Calculated properties

Within DFT-r2SCAN, Pt₂Co₄Ba in C2/m, no. 12 (remark: the magnetic order is undecided) is found to have a net moment of 1.06 μB per atom.
BaGe2NbN5 in P21/c was studied in DFT-r2SCAN, where its net moment equals 0.00 μB per atom.
AlCo₂Pr₂ in C2/c, no. 15 was studied in DFT-r2SCAN (remark: 4f moments left out), where its net moment equals 0.00 μB per atom.
Within r²SCAN+U, Co₂Na₂K₄O₅ in P4₂/mnm, no. 136 is found to have a net moment of 0.00 μB per atom.
Mo₃GaN₅ in Cm, no. 8 was studied in r²SCAN+rVV10, where its net moment equals 0.00 μB per atom.
monoclinic barium bismuthate in C2/m, no. 12 was studied in DFT-r2SCAN, where its net moment equals 0.00 μB per atom.
PdNb₃ in Pm3̄n, no. 223 was studied in DFT-r2SCAN, where its net moment equals 0.00 μB per atom.
Within r²SCAN+rVV10, Ba2OSe in Pmmn is found to have a net moment of 0.00 μB per atom.
Within r²SCAN+rVV10, Bi₂Ag₂O₃ in C2, no. 5 is found to have a net moment of 0.00 μB per atom.
V₄Ti₆Sr₉KN₂₀ in P1, no. 1 was studied in DFT-r2SCAN, where its net moment equals 0.03 μB per atom.
SnSiP₂ in P2₁2₁2₁, no. 19 was studied in r²SCAN+rVV10, where its net moment equals 0.00 μB per atom.
LaYTa2O8 in C2 was studied in DFT-r2SCAN, where its net moment equals 0.00 μB per atom.
Within r²SCAN+rVV10, CuCoAuSe3 in Pm (remark: the magnetic order is undecided) is found to have a net moment of 0.15 μB per atom.
baddeleyite-type lutetium oxyfluoride was studied in DFT-r2SCAN, where its net moment equals 0.00 μB per atom.
InZnGeN₃ in Cc, no. 9 was studied in DFT-r2SCAN, where its net moment equals 0.00 μB per atom.
Within r²SCAN+rVV10, SnGaAg₃O₅ in I4mm, no. 107 is found to have a net moment of 0.00 μB per atom.
Hf₂CoLaN₄ in P2/c, no. 13 was studied in DFT-r2SCAN, where its net moment equals 0.00 μB per atom.
SnPdCo in P4/nmm, no. 129 was studied in DFT-r2SCAN, where its net moment equals 0.00 μB per atom.
Within DFT-r2SCAN, MgRbP in P4/nmm, no. 129 is found to have a net moment of 0.00 μB per atom.
AlCu₃O₆ in Pmma, no. 51 was studied in r²SCAN+U (remark: the magnetic order is undecided), where its net moment equals 0.15 μB per atom.
Zn₅La₄P in P2/m, no. 10 was studied in DFT-r2SCAN (remark: the magnetic order is undecided), where its net moment equals 0.07 μB per atom.
Within DFT-HSE06, RuLaSiO₅ in P1̄, no. 2 is found to have a net moment of 0.00 μB per atom.
Within DFT-r2SCAN, Au₂Mo₄Ca in Cmmm, no. 65 is found to have a net moment of 0.00 μB per atom.
Within DFT-r2SCAN, Ga₃YGe in P2₁/m, no. 11 is found to have a net moment of 0.00 μB per atom.